{"formula": "Cd₂HgTe₃", "sg": "I-4m2", "xc": "HSE06@PBE", "calculated VBM–CBM gap [eV]": 0.88}